Computed values

NaNp2F8 (P-1, triclinic) was studied in r2SCAN+U, where its calculated band gap equals 0.00 eV.
Within r2SCAN, Ca8RhZn2 (C2/m) (remark: metallic, and in good metals electrons carry most of the heat) is found to have a B/G of 2.67, a compressional wave velocity of 3.77 km/s, a S-wave velocity VS of 1.89 km/s, a mean sound velocity vm of 2.12 km/s, a θD of 202 K and a κ_min of 0.43 W/(m·K).
RbTl2RhBr6 (P2_1/c, monoclinic) was studied in r2SCAN+rVV10, where its calculated band gap equals 1.60 eV.
K3BeZr6Cl15 (C2/c, monoclinic) was studied in HSE06, where its calculated band gap equals 1.60 eV.
NiPtGeO6 (P-31c, trigonal) was studied in r2SCAN+U, where its shear modulus equals 81.1 GPa, its E equals 209 GPa, its Poisson's coefficient ν equals 0.29, its volumetric mass density equals 7.60 g/cm³, its incompressibility K equals 152 GPa and its universal anisotropy index A^U equals 0.54.
AgZnAsS3 (Cc) was studied in r2SCAN, where its per-atom electron population of the occupied Ag(4d) states equals 9.9, its silver 4d band centre (filled states only, valence band top at zero) equals -2.85 eV, its per-atom electron population of the occupied Zn(3d) states equals 10, its zinc 3d band centre (filled states only, valence band top at zero) equals -6.54 eV, its per-atom electron population of the occupied As(4s) states equals 1.8 and its arsenic 4s band centre (filled states only, valence band top at zero) equals -10.25 eV.
MoIr3 (Pmmn, orthorhombic) was studied in r2SCAN, where its electronic DOS at the Fermi energy equals 0.62 per eV per atom.
MgHf3N (Cmcm, orthorhombic) was studied in r2SCAN, where its E_f equals -0.74 eV atom⁻¹.